First-principles data

At the DFT-PBEsol level, the band of the bend of OH bonded to Hf and Si (one mode per cell) at the reacting site before the step O-Hf(NEtMe)(OH)2* + H2O → O-Hf(OH)3* + HNEtMe (earlier: Hf(NEtMe)4 binds at O-H and loses NEtMe as HNEtMe, then H2O replaces the grafted group's NEtMe with OH, releasing HNEtMe (twice)) on alpha-cristobalite SiO2 (101) surface carrying 4.9 × 10¹⁴ single silanols/cm² (cell area 1.6 nm²) (remark: not checked against measurements) shows an infrared intensity I_⊥ (per cell, field perpendicular to the surface plane) of 40 km/mol.